Calculated properties

- unsupported (-111) nanosheet comprising 6 cationic layers of m-HfO<sub>2</sub> (P21/c), bare, doped with 1 La for Hf and 1 interstitial H per 44 Å² cell, dopants in the outermost cation layer: LDA on r2SCAN+rVV10 geometries (remark: not checked against measurements) dopant formation energy with H<sub>2</sub>O and hexagonal La<sub>2</sub>O<sub>3</sub> as sources and monoclinic HfO<sub>2</sub> as sink -2.070 eV per La, vacuum-level step change ΔΔE_vac (doped minus undoped, dopant side minus opposite side) -1.37 eV